Simulation summary

1. triclinic Ca₈Al₃ (P-1), neutral Al vacancy, site 1h at 0.5 0.5 0.5, Al-rich: r2SCAN unrelaxed formation energy 1.43 eV, change of net moment -1 μB